## TiTaN2 (space group No. 141), vacancy-assisted Mn migration, ordered compound, not a random alloy, X_N–V_N pair (X = migrating atom)
RPBE on r2SCAN geometries results
remark: not checked against measurements; a lower path may be missing; activation energies built on it missed their lab check
Em (3D): 1.77 eV
energy of the highest solute–vacancy exchange transition state above the lowest-energy solute–vacancy pair: 0.96 eV

## Ta4N3 (space group No. 139), Pd interstitial migration, ordered-vacancy NaCl-type structure
PBEsol on r2SCAN geometries results
remark: not checked against measurements
barrier to migration parallel to the (001) plane: 4.36 eV
upper bound on the 3D migration barrier: 4.82 eV
dissolution energy of Pd at the rate-limiting saddle point (reference: bulk palladium): 8.88 eV

## Ni2Si (space group No. 62), Sb interstitial migration, c > a > b
RPBE on r2SCAN geometries results
remark: not checked against measurements; the whole cell distorts, so it may depend on the cell's size
migration barrier Em (∥ [010]): 1.71 eV
Em (3D): 1.86 eV
dissolution energy of Sb at the rate-limiting saddle point (reference: bulk antimony): 6.86 eV

## Al (space group No. 225), vacancy-assisted Ru migration, on the Al sublattice, in a pair with one Al vacancy
PBEsol on r2SCAN geometries results
remark: not checked against measurements
Em (3D): 1.95 eV
energy of the highest solute–vacancy exchange transition state above the lowest-energy solute–vacancy pair: 1.95 eV
vacancy–solute binding energy, positive for attraction: -0.04 eV

## diffusion of the pair of substitutional Al and a vacancy on Si sites along the (112)[1-10] symmetric tilt grain boundary in C11b MoSi2
DFT-r2SCAN results
remark: not checked against measurements
[1-10] migration barrier: 1.74 eV
[11-1] migration barrier: 2.51 eV
excess migration barrier over bulk for the easiest direction: 1.14 eV
migration barrier in the easiest direction minus the bulk's, plus the segregation energy: -0.66 eV

## IrAl (space group Pm-3m), Ge migration by the vacancy mechanism, on Ir's site, paired with a vacancy of Ir
optB86b-vdW on r2SCAN geometries results
remark: not checked against measurements; an upper bound; activation energies built on it missed their lab check
Em (3D): 4.19 eV
energy of the highest solute–vacancy exchange transition state above the lowest-energy solute–vacancy pair: 1.10 eV

## Cu (space group No. 225), vacancy-assisted Bi migration, on the Cu sublattice, in a pair with one Cu vacancy
DFT-r2SCAN results
remark: not checked against measurements
Em (3D): 0.92 eV
energy of the highest solute–vacancy exchange transition state above the lowest-energy solute–vacancy pair: 0.31 eV
vacancy–solute binding energy, positive for attraction: 0.63 eV

## theta-Al2O3, Sb interstitial migration, path: the lowest for long-range travel along one line, charge -1
DFT-HSE06 results
remark: not checked against measurements
diffusion energy barrier: 0.33 eV
migration volume (positive if pressure raises the barrier): 3.5 Å^3
∂Em/∂ε_biax in the (001) plane, tensile strain positive: -10 meV/%
dE_m/dε (uniaxial stress ∥ [100], tensile ε > 0): -2 meV/%

## NiAl (space group No. 221), vacancy-assisted Sn migration, Sn substituting for Ni together with an Ni vacancy as the initial state, whose lowest-energy solute-vacancy complex places Sn on an Al site
RPBE on r2SCAN geometries results
remark: not checked against measurements; an upper bound; activation energies built on it missed their lab check
Em (3D): 2.33 eV
energy of the highest solute–vacancy exchange transition state above the lowest-energy solute–vacancy pair: 1.19 eV

## GaN, Fe interstitial migration, path: the lowest for long-range travel within one plane, charge +1
DFT-HSE06 results
remark: a loosely converged saddle; not checked against measurements
diffusion energy barrier: 0.84 eV

## Mo2C (space group No. 60), vacancy-assisted Si migration, on the Mo site, paired with a V_Mo, axes a < c < b
DFT-r2SCAN results
remark: not checked against measurements; activation energies built on it missed their lab check
migration barrier Em (∥ [001]): 2.96 eV
upper bound on the 3D migration barrier: 3.02 eV
energy of the highest solute–vacancy exchange transition state above the lowest-energy solute–vacancy pair: 2.96 eV

## single Pd adatom on the Si-terminated surface of the MnP-type PdSi(100) slab, ideal truncation of the bulk crystal
DFT-PBEsol results
remark: the same calculation in r2SCAN missed its lab check on pure metals' adatoms; its lowest form is Pd on Si's site plus Si adatom; a lower path may exist; a lower form of the defect may exist; may not be converged with the cell's size; another, rearranged cut of this plane is lower; this ideal face wouldn't be stable in equilibrium
energy barrier to migration at right angles to [010]: 0.63 eV
Q⊥ (E_f + Em) for diffusion perpendicular to [010], stoichiometric crystal at 300 °C: 1.16 eV
hopping barrier across [010] measured from the deepest metastable state on the hop path: 0.56 eV
E_saddle (⊥ [010], relative to the unreconstructed defect): 0.56 eV

## diffusion of the interstitial O along the coincidence interface of NiAl(110) with two sheets of graphene, matched at 9:20 surface cells, rotated by 30°, graphene strained by 0.8% and -1.2%
rev-vdW-DF2 results
remark: the same calculation in r2SCAN missed its lab check; an idealized interface
[001] migration barrier: 0.90 eV
[1-10] migration barrier: 0.90 eV
excess migration barrier over bulk for the easiest direction: 0.78 eV
migration barrier in the easiest direction minus the bulk's, plus the segregation energy: -1.51 eV

## RuSi (space group Pm-3m), Ni migration by the interstitial mechanism
DFT-r2SCAN results
remark: not checked against measurements
Em (3D): 0.35 eV
dissolution energy of Ni at the rate-limiting saddle point (reference: bulk nickel): 6.06 eV

## Ag, migration of the In_Ag–V_Ag pair, path: the lowest for long-range travel
DFT-r2SCAN results
diffusion energy barrier: 0.64 eV

## VN (space group No. 187), Ga interstitial migration
RPBE on r2SCAN geometries results
remark: not checked against measurements
Em (3D): 1.61 eV
dissolution energy of Ga at the rate-limiting saddle point (reference: bulk gallium): 12.05 eV

## diffusion of the pair of substitutional S and a vacancy on Al sites along the Σ3 (111)[1-10] symmetric tilt grain boundary in CsCl-type RuAl
DFT-PBEsol results
remark: not checked against measurements; a path might leave an antisite behind; a lower path may exist
[1-10] migration barrier: 2.15 eV
[11-2] migration barrier: 2.15 eV

## Ni2Al3 (space group P-3m1), K migration by the vacancy mechanism, on Ni's site, paired with a vacancy of Ni
PBEsol on r2SCAN geometries results
remark: not checked against measurements; an upper bound; activation energies built on it missed their lab check
barrier to migration parallel to the (001) plane: 3.09 eV
upper bound on the 3D migration barrier: 3.78 eV
energy of the highest solute–vacancy exchange transition state above the lowest-energy solute–vacancy pair: 2.61 eV

## diffusion of the pair of substitutional As and a vacancy on Si sites along the (101) twin boundary in C54 TiSi2, a < b < c
DFT-r2SCAN results
remark: not checked against measurements
[010] migration barrier: 1.98 eV
[-101] migration barrier: 1.91 eV
excess migration barrier over bulk for the easiest direction: 1.21 eV
migration barrier in the easiest direction minus the bulk's, plus the segregation energy: -0.06 eV